Computed values

2H-Si was studied in DFT-PBE, where its K0 equals 88 GPa. As measured, Si (cubic, Fd-3m) has a bulk modulus of 100 GPa.
Pt6AgIn (P4/mmm, no. 123) (-1% biaxial strain in the (110) plane) was studied in DFT-PBEsol, where its average DOS within approximately ±0.2 eV of the Fermi level equals 0.866 states/eV per atom, its elastic strain energy equals 2.801 meV/atom and its mean in-plane stress (negative in compression) equals -2.756 GPa.
Ti5Ge3 (P63/mcm) (-3% biaxial strain in the (11-20) plane) was studied in DFT-PBE (remark: doubtful: the average over energy may be far from the value at the Fermi level itself, and can even change the other way), where its average DOS within approximately ±0.4 eV of the Fermi level equals 0.674 states/eV per atom.
TaVN2 (P-6m2, no. 187) was studied in DFT-PBE, where its V/N equals 9.9 Å^3/atom.
Within PET-OMAD-S (machine-learned potential), In3PAs2 (P3m1) is found to have a formation energy per atom of -0.19 eV/atom.
Within DFT-r2SCAN, tetragonal TiH2 (remark: doubtful) is found to have an avg. Fermi velocity vF of 2.673 10⁵ m/s.
Within DFT-r2SCAN, L12 Pt3Zn (+3% uniaxial strain along [001]) (remark: doubtful) is found to have an avg. Fermi velocity vF of 4.133 10⁵ m/s.
Within DFT-PBEsol, ordered Mg0.5Zn0.5Te (P-4m2, no. 115) (+3% biaxial strain in the (001) plane, other dimensions held) is found to have an elastic strain energy of 14.36 meV/atom and a mean in-plane stress (negative in compression) of 2.407 GPa.
Within DFT-PBEsol, ZrWTe8 (P422, no. 89) is found to have a formation energy per atom of -0.30 eV/atom.
Sc2Al3B3N8 (Pm, no. 6) (at 4 GPa) was studied in DFT-r2SCAN, where its reciprocal of the direction-averaged inverse hole effective mass equals 1.345 m_e.
Pt2Ge (P63/mmc) was studied in DFT-PBE, where its V/N equals 16.0 Å^3/atom.
ordered Mg0.6Zn0.4Se (I4/mmm, no. 139) was studied in MACE-MPA-0+D3(BJ) (machine-learned potential), where its elastic stiffness constant C44 equals 41.12 GPa, its Hill-averaged Poisson ratio equals 0.247, its longitudinal wave speed cL in a polycrystal equals 5.104 km/s, its speed of sound (shear waves, polycrystal) equals 2.959 km/s and its Debye temperature ΘD from the average sound velocity equals 364.2 K.
Within DFT-PBE, Fe2OS (R-3m) (on the lattice of Co2OS) is found to have a net magnetization of 0.00 μ_B/atom.
Y4PS3 (Pm-3m, no. 221) was studied in DFT-PBE, where its average DOS within approximately ±0.2 eV of the Fermi level equals 0.366 states/eV per atom, its Hill shear modulus equals 55.04 GPa, its Hill-averaged Young's modulus equals 137.9 GPa, its elastic stiffness constant C11 equals 223.5 GPa, its elastic stiffness constant C12 equals 27.53 GPa and its elastic stiffness constant C44 equals 36.64 GPa.
Cu2ZnSnO4 (P-3m1) (+1.5% biaxial strain in the (0001) plane) was studied in rigid-ion Morse (force field), where its elastic strain energy equals 4.026 meV/atom and its mean in-plane stress (negative in compression) equals 3.155 GPa.
SnPtS2Se2 (Pm) (+1.5% biaxial strain in the (001) plane) was studied in PET-OMAD-S+D3(BJ) (machine-learned potential) (remark: doubtful: it relaxed to a cell whose proportions differ from the given one's by over 8%), where its V/N equals 19.7 Å^3/atom.